First-principles data

Ba<sub>2</sub>Si<sub>3</sub>O<sub>8</sub> (dibarium trisilicate) (space group P2<sub>1</sub>, monoclinic), F at the O position (F<sub>O</sub>), crystallographic site 2a located at 0.15, 0.36, 0.35; r²SCAN with HSE06 band edges; ε(-/+) − E<sub>v</sub> 3.85 eV; E<sub>c</sub> − ε(-/+) 2.44 eV
ordered Mg<sub>0.75</sub>Zn<sub>0.25</sub>O (space group Cm, monoclinic), Ho at the Zn position (Ho<sub>Zn</sub>); r²SCAN with HSE06 band edges (remark: 4f levels left out); ε(0/+) − E<sub>v</sub> 4.21 eV; E<sub>c</sub> − ε(0/+) 0.11 eV
Al<sub>17</sub>O<sub>21</sub>N<sub>3</sub> (space group P1, triclinic), C at the O position (C<sub>O</sub>), crystallographic site 1a located at 0.15, 0.9, 0.17; DFT-HSE06 (remark: further charges may be stable); ε(-/0) − E<sub>v</sub> 2.07 eV; E<sub>c</sub> − ε(-/0) 3.80 eV; ε(2-/-) − E<sub>v</sub> 3.46 eV; E<sub>c</sub> − ε(2-/-) 2.41 eV
InGaZnO<sub>4</sub> (IGZO) (space group P2/m, monoclinic), N at the O position neighboring N at the O position (N<sub>O</sub>–N<sub>O</sub>), modeled as an ordered alloy; PBE0 (remark: N_O–N_O(+4) can rearrange into a lower defect; N_O–N_O(+4) may not be converged; N_O–N_O(+3) may not be converged); ε(3+/4+) − E<sub>v</sub> 1.74 eV
AgLaOTe (space group P4/nmm, tetragonal), Te monovacancy (V<sub>Te</sub>); DD-RSH-CAM; ε(0/2+) − E<sub>v</sub> 0.72 eV; E<sub>c</sub> − ε(0/2+) 1.97 eV; ε(-/0) − E<sub>v</sub> 2.02 eV; E<sub>c</sub> − ε(-/0) 0.68 eV
ordered Cd<sub>0.5</sub>Zn<sub>0.5</sub>Se (space group R3m, rhombohedral), Se-on-Zn antisite (Se<sub>Zn</sub>); DFT-HSE06 (remark: further charges may be stable); ε(0/+) − E<sub>v</sub> 0.32 eV; E<sub>c</sub> − ε(0/+) 1.41 eV; ε(2-/0) − E<sub>v</sub> 1.56 eV; E<sub>c</sub> − ε(2-/0) 0.17 eV
Na2PdO2 (space group Immm), Pd on Na's site; DFT-HSE06; ε(0/+) − E<sub>v</sub> 0.60 eV; E<sub>c</sub> − ε(0/+) 2.51 eV; ε(-/0) − E<sub>v</sub> 1.93 eV; E<sub>c</sub> − ε(-/0) 1.18 eV
ordered ZnTe<sub>0.5</sub>Se<sub>0.5</sub> (space group P3m1, trigonal), Li at the Zn position (Li<sub>Zn</sub>), crystallographic site 1a located at 0, 0, 0; r²SCAN+rVV10 with HSE06 band edges; ε(-/0) − E<sub>v</sub> 0.08 eV; E<sub>c</sub> − ε(-/0) 1.42 eV